- TaW2N3 [P-6m2], neutral N vacancy (next to 6 W), 24-atom cell, from the pure elements: PET-OMAD-S (machine-learned potential) E$_f$ 0.63 eV
- 8H-ZnS [P63mc], neutral Zn vacancy (site 3 of 4), 48-atom cell, Zn-rich: PBE+D3(BJ) (remark: doubtful: it includes the strain energy of another functional's geometry) E$_f$ 4.06 eV
- SeTe [P3$_2$21], neutral copper interstitial, 24-atom cell, Se-rich: PBE+D3(BJ) E$_f$ 1.09 eV
- TaWS2Se2 [P-6m2], neutral Ta vacancy, 24-atom cell, from the pure elements: r²SCAN (remark: doubtful: it includes the strain energy of another functional's geometry) E$_f$ 5.73 eV
- lithium cuprate [Immm], neutral vacancy on the copper sublattice, 25-atom cell, from the pure elements: rSCAN (remark: doubtful: it includes the strain energy of another functional's geometry) E$_f$ 1.19 eV
- fluorite-type lutetium dihydride [Fm$\bar{3}$m], neutral lutetium interstitial, 24-atom cell, Lu-rich: PBEsol E$_f$ 6.54 eV
- C$_3$Si$_5$ [P1], neutral carbon-on-silicon antisite defect (next to 3 C), 32-atom cell, C-rich: MACE-MPA-0 (machine-learned potential) E$_f$ 2.27 eV
- ZrSiO4 [I41/amd], neutral Si vacancy, 36-atom cell, from the pure elements: PBEsol E$_f$ 15.29 eV
- SnPt2S6 [P-3m1], neutral S vacancy (site 3 of 3), 36-atom cell, from the pure elements: r2SCAN+D3(BJ)-ATM (remark: doubtful: it relaxed to a cell whose proportions differ from the given one's by over 8%) E$_f$ 2.32 eV
- BiNaSeTe [R3m], neutral bismuth-on-tellurium antisite defect, 28-atom cell, from the pure elements: MACE-MPA-0+D3(BJ) (machine-learned potential) E$_f$ 1.24 eV
- Ge$_2$Ni$_3$Pt$_5$Si$_6$ [Pm], neutral vacancy on the silicon sublattice (site 6 of 6), 32-atom cell, from the pure elements: PET-OMat-S (machine-learned potential) E$_f$ 1.32 eV
- Ge2SbGaTe5 [P3m1], neutral Ge-on-Sb antisite, 36-atom cell, from the pure elements: rVV10 E$_f$ 0.06 eV
- AuCu3-type In$_3$Sc, neutral indium-on-scandium antisite defect, 32-atom cell, Sc-rich: PBEsol E$_f$ 2.87 eV
- SSe$_7$W$_4$ [Pm], neutral vacancy on the tungsten sublattice (site 2 of 4), 24-atom cell, from the pure elements: optB86b-vdW (remark: doubtful: it includes the strain energy of another functional's geometry) E$_f$ 4.71 eV
- Na2CdSn [P63/mmc], neutral Cd-on-Na antisite, 32-atom cell, from the pure elements: PET-MAD-S 1.6 (machine-learned potential) E$_f$ 0.75 eV
- Ba$_2$CLi$_2$S [P$\bar{6}$m2], neutral vacancy on the sulfur sublattice, 24-atom cell, from the pure elements: r²SCAN E$_f$ 5.18 eV
- S$_2$Te$_2$TiW [P$\bar{6}$m2], neutral vacancy on the tungsten sublattice, 24-atom cell, from the pure elements: PET-OMat-S (machine-learned potential) (remark: doubtful: it includes the strain energy of another functional's geometry) E$_f$ 5.47 eV
- OS$_3$Zn$_4$ [P$\bar{4}$3m], neutral vacancy on the zinc sublattice, 32-atom cell, from the pure elements: PBE E$_f$ 3.74 eV
- Al$_2$CHf$_6$N [C2/m], neutral aluminum-on-hafnium antisite defect (next to 1 C and 1 N), 30-atom cell, from the pure elements: MACE-MPA-0 (machine-learned potential) E$_f$ 1.51 eV
- WVS3Se [P3m1], neutral V vacancy, 24-atom cell, from the pure elements: PBE+D3(BJ) E$_f$ 5.39 eV
- cubic perovskite barium tin oxide, neutral vacancy on the tin sublattice, 40-atom cell, from the pure elements: PBE E$_f$ 9.69 eV
- alpha-TeO2 [P41212], neutral Te vacancy, 24-atom cell, O-rich: rSCAN (remark: doubtful: it includes the strain energy of another functional's geometry) E$_f$ 1.97 eV
- normal spinel magnesium gallate, neutral magnesium-on-gallium antisite defect, 28-atom cell, from the pure elements: PBE E$_f$ 0.49 eV
- AlN$_2$Sc [P4/mmm], neutral vacancy on the nitrogen sublattice (next to 2 Al and 4 Sc), 32-atom cell, from the pure elements: LDA (remark: doubtful: it includes the strain energy of another functional's geometry) E$_f$ 4.27 eV